{"compound": "4H-SiC (P63mc) with Tl on 6.25% of the Si sites (3.0×10²¹ cm⁻³)", "system": "periodic array of neutral dopants, site beside 4 C (hexagonal), at the undoped r2SCAN lattice, site symmetry 3m, no spin-orbit coupling", "method": "r2SCAN", "remark": "not checked against measurements; another form is close in energy, and other methods may prefer it; its carriers are neither clearly free nor bound; the valence band edge is ill-defined", "calculated centre of gravity of the majority-spin impurity band in the band gap above the top of the valence band [eV]": 0.26, "calculated minimum energy E_min of the impurity-derived majority-spin gap states (vs. VBM) [eV]": -0.35, "calculated energy from the top of the valence band to the top of the majority-spin impurity band within the bandgap [eV]": 0.61, "occupancy of the majority-spin in-gap impurity band [%]": 75, "weight of the majority-spin in-gap impurity states on the Tl site [%]": 20, "projection of the spin-up (majority) in-gap impurity band onto the atoms adjacent to Tl [%]": 53}
{"compound": "2H-MoSe2 (P63/mmc) substitutionally doped with tin to 6.7×10²⁰ cm⁻³ (4.17% of the molybdenum sites)", "system": "bulk layered compound, periodic impurities in the neutral charge state, lattice vectors from r2SCAN+rVV10 before doping, SOC off", "method": "TASK on r2SCAN+rVV10 geometries", "remark": "not checked against measurements", "calculated centre of gravity of the majority-spin impurity band in the band gap above the top of the valence band [eV]": 1.11, "calculated minimum energy E_min of the impurity-derived majority-spin gap states (vs. VBM) [eV]": 0.90, "calculated energy from the top of the valence band to the top of the majority-spin impurity band within the bandgap [eV]": 1.20, "occupancy of the majority-spin in-gap impurity band [%]": 0.0, "weight of the majority-spin in-gap impurity states on the Sn site [%]": 0.0, "projection of the spin-up (majority) in-gap impurity band onto the atoms adjacent to Sn [%]": 2}
{"compound": "AlN (P63mc) with Ge on 6.25% of the Al sites (3.0×10²¹ cm⁻³)", "system": "periodic array of neutral dopants, at the undoped r2SCAN lattice, no spin-orbit coupling", "method": "LAK on r2SCAN geometries", "remark": "not checked against measurements; its carriers are neither clearly free nor bound", "calculated centre of gravity of the majority-spin impurity band in the band gap above the top of the valence band [eV]": 4.75, "calculated minimum energy E_min of the impurity-derived majority-spin gap states (vs. VBM) [eV]": 3.80, "calculated energy from the top of the valence band to the top of the majority-spin impurity band within the bandgap [eV]": 5.27, "occupancy of the majority-spin in-gap impurity band [%]": 81, "weight of the majority-spin in-gap impurity states on the Ge site [%]": 37, "projection of the spin-up (majority) in-gap impurity band onto the atoms adjacent to Ge [%]": 50}